Computed values

Crystal & Case & Functional & Remark & Result \\
\hline
α-aluminum(III) oxide & hafnium–vacancy defect pair (Hf_Al–V_O), charge -1, spin 1, about C1 symmetry, nucleus: O with 4 Al at 1.85 to 2.08 Å, 3.24 Å from the atom with the most spin & hybrid DFT (HSE06) & the ground state is unsure & ¹⁷O isotropic hyperfine coupling constant -19.4 MHz; uniaxial hyperfine constant b of the oxygen-17 nucleus (A∥ = a + 2b) -2.88 MHz; ¹⁷O NQCC 2.31 MHz; asymmetry parameter η 0.67; site spin magnetisation (Voronoi-cell integration) 0.055 electrons; s-projected spin magnetization within the atom's PAW sphere 0.004 electrons \\
loss of PF3 from Ru(PF3)5 to give Ru(PF3)4 in the gas phase & - & PBE0-D3(BJ)//ωB97X-D3(BJ) & not checked against measurements & energy required to break the bond at T = 0 K 1.93 eV \\
gaseous Co(CO)2(NO)(SMe2) & name: dicarbonyl(dimethyl sulfide)(nitrosyl)cobalt & G0W0@ωB97X-D3(BJ)//ωB97X-D3(BJ) & not checked against measurements; spin-contaminated & ionisation energy of occupied level 7, counted from the highest, degenerate levels grouped 9.2 eV; ionisation energy of occupied level 8, counted from the highest, degenerate levels grouped 9.4 eV; ionisation energy of occupied level 9, counted from the highest, degenerate levels grouped 10.2 eV; ionisation energy of occupied level 10, counted from the highest, degenerate levels grouped 10.5 eV; ionisation energy of occupied level 11, counted from the highest, degenerate levels grouped 12.4 eV; ionisation energy of occupied level 12, counted from the highest, degenerate levels grouped 12.5 eV \\
amorphous In-Zn-O with In:Zn = 1:2 & Zn atom (bonded to 4 O; 3.12 Å from the defect) at an O vacancy with two H 4.3 Å away (charge 0; as two H on metals; the missing O was bonded to 4 In; the metals nearest to the vacant site are In at 2.2 Å, In at 2.7 Å, In at 2.7 Å, In at 2.9 Å and Zn at 3.0 Å) & LAK on r2SCAN geometries & such values missed their lab check; a learned potential made the glass; includes a lasting rearrangement of the glass & ⁶⁷Zn C_Q 40.9 MHz \\
diamond(111), with one H on each top C atom, after adsorbing 1.1 O per nm² & removal of one surface atom as CO(g), 0.88 nm² cell & HSE06//r2SCAN+rVV10 & not checked against measurements; an upper bound & E_removal (easiest site found, any ligands from the surface) 4.96 eV \\
α-quartz silicon(IV) oxide & phosphorus–hydrogen defect pair (P_Si–H_i), net spin 1 μB at charge -1 and 0 μB at charge -2, in a metastable form at charge -2 & DFT (r2SCAN) & one charge is never the lowest (negative U); the pair isn't bound at some charges; one vibration describes it poorly; from an extrapolated curve; such barriers missed their lab check, and real ones can be far lower & activation barrier for capture of an electron at charge -1, Marcus model 0.51 eV; activation barrier for capture of a hole at charge -2, Marcus model 2.27 eV \\
the gas-phase abstraction Ir(EtCp)(CO)2 + OH → Ir(cyclo[C(CH2CH2)CHCHCHCH])(CO)2 + H2O & - & r2SCAN-D4//ωB97X-D3(BJ) & the same calculation in ωB97M-V missed its lab check on activation energies & ΔH‡ (298 K, doublet path, vs. separated reactants) -34.5 kJ mol⁻¹ \\
chlorinated rutile TiO2(110), with 2.6 terminal Cl and 2.6 bridging Cl per nm² & surface O atom (bonded to H and 2 Ti; donating an H bond to Br; 1.2 Å below the adsorbate-free surface's top heavy atom) beside reacted HBr (split into Br (on Ti) and H (on O)), coverage 0.87 per nm² & r2SCAN on r2SCAN+rVV10 geometries & other products may be lower & Bader effective charge of oxygen in the ground state -1.23 e; Bader charge on core-ionised O, counting the hole's positive charge -0.83 e \\